Task: estimate the HSE06+rVV10 on r²SCAN+rVV10 geometries result for Y single atom + V_Se(top) in free-standing 1H-MoSe$_{2}$ monolayer (remark: not checked against measurements).
Answer: permeation barrier through the sheet from the upper side, relative to the adsorption site where the atom lands 4.63 eV and energy barrier for penetration through the sheet from below, measured from the landing site 1.66 eV

Task: estimate the RPBE on r²SCAN+rVV10 geometries result for vanadium adatom on freestanding polycrystalline-type graphene with a 21.8° tilt grain boundary of pentagon-heptagon (5-7) dislocations (remark: not checked against measurements; assumes that the spin changes freely).
Answer: cross-layer diffusion barrier starting at the landing site 3.87 eV

Task: estimate the HSE06+rVV10 on r²SCAN+rVV10 geometries result for one Rh atom on free-standing monolayer 1H-MoS2 with a 21.8° tilt boundary of pentagons and heptagons, with Mo-Mo bonds (remark: not checked against measurements; leaving the opening costs more).
Answer: cross-layer diffusion barrier starting at the landing site 1.27 eV

Q: What does HSE06+rVV10 on r²SCAN+rVV10 geometries give for one Sn atom on free-standing monolayer 1H-MoSe2 with one Se vacancy in the upper face (remark: not checked against measurements; assumes that the spin changes freely)?
A: The permeation barrier through the sheet from the upper side, relative to the adsorption site where the atom lands is 6.09 eV and the energy barrier for penetration through the sheet from below, measured from the landing site is 3.91 eV.

Q: What does rev-vdW-DF2 on r²SCAN+rVV10 geometries give for lone antimony adatom on suspended monolayer 1H-MoSe$_{2}$ with one Mo and three of its coordinating Se atoms missing, cut from the upper surface (remark: not checked against measurements; leaving the opening costs more)?
A: The permeation barrier through the sheet from the upper side, relative to the adsorption site where the atom lands is 0.96 eV and the energy barrier for penetration through the sheet from below, measured from the landing site is 0.85 eV.

Q: What does HSE06+rVV10 on r²SCAN+rVV10 geometries give for one Li atom on free-standing monolayer GaS with one S vacancy in the upper face (remark: not checked against measurements)?
A: The permeation barrier through the sheet from the upper side, relative to the adsorption site where the atom lands is 1.50 eV and the energy barrier for penetration through the sheet from below, measured from the landing site is 1.63 eV.

Q: What does HSE06+rVV10 on r²SCAN+rVV10 geometries give for lone antimony atom on a free-standing one-layer InSe membrane with one missing Se atom in the top face (remark: not checked against measurements; may not be converged)?
A: The permeation barrier through the sheet from the upper side, relative to the adsorption site where the atom lands is 3.25 eV and the energy barrier for penetration through the sheet from below, measured from the landing site is 0.66 eV.

Q: What does rev-vdW-DF2 on r²SCAN+rVV10 geometries give for single Ir atom on freestanding 1H-WSe$_{2}$ monolayer with two adjacent Se vacancies in the top Se layer (remark: not checked against measurements; from below, a trap on the path costs more to leave)?
A: The permeation barrier through the sheet from the upper side, relative to the adsorption site where the atom lands is 3.48 eV and the energy barrier for penetration through the sheet from below, measured from the landing site is 0.07 eV.